First-principles data

Compound & Space group & System & Theory & Result \\
\hline
CdTlRbSe₂ & C2/m & substitutional Cl impurity at the Se site (3-fold site), 1 in 12 & r2SCAN+D4 & calculated largest gap near EF 1.601 eV; calculated energy gap between occupied and unoccupied states 0.000 eV \\
Ru₂YbSi₂ & - & (100) thin film, about 8 Å thick, with Au for the outermost Ru & TM & DOS within ~0.2 eV of EF 0.533 states/eV per atom \\
Sn₃GaCuO₈ & Cm & neutral O monovacancy (site 4 of 6), 26-atom cell, from the pure elements & r²SCAN & ΔEf 4.18 eV \\
TiSc₂B₆ & P3̄1m & substitutional Lu impurity at the Sc site, 1 in 12 & r2SCAN+SOC & substitution energy E_sub 0.62 eV \\
CaSiN₂ & Pna2₁ & substitutional P impurity at the N site (site 1 of 2), 1 in 16 & r²SCAN & unit-cell parameter a 5.270 Å; lattice constant b 7.338 Å; c-axis length 5.340 Å; average nearest-neighbor distance at the 2-coordinate dopant site 2.213 Å; relative change in volume per atom 4.075 % \\
TiSn2TaS8 & P2/m & sheet, 1 layer & HSE06+D3(BJ) & calculated band gap 0.00 eV \\
AcPtI & - & neutral Ac vacancy in a sheet, 24-atom cell, from the pure elements & PBEsol & ΔEf 3.92 eV \\
CuYSrS₃ & Cmcm & substitutional P impurity at the S site (5-fold site), 1 in 18 & r²SCAN & unit-cell parameter a 3.935 Å; lattice constant b 13.02 Å; c-axis length 10.28 Å; ⟨dNN⟩ at the dopant site 2.269 Å; relative change in volume per atom 0.554 % \\
InPd₅Se & P4/mmm & substitutional Br impurity at the Se site, 1 in 4 & r2SCAN+SOC & DOS within ~0.4 eV of EF 0.427 states/eV per atom \\
LiRuO3 & R3c & - & MACE-MPA-0 (machine-learned potential) & elastic stiffness c44 80.40 GPa; Hill-averaged Poisson ratio 0.298; aggregate compressional wave velocity VP 6.713 km/s; vt (polycrystal) 3.601 km/s; Debye temperature from elastic constants 555.8 K \\
Cu₃RuNi₂Co & Imm2 & - & PET-OMat-S (machine-learned potential) & atomic volume 11.8 A^3/atom \\
AlMg₅Ca₆ & C2/m & - & LDA & DOS within ~0.4 eV of EF 0.741 states/eV per atom \\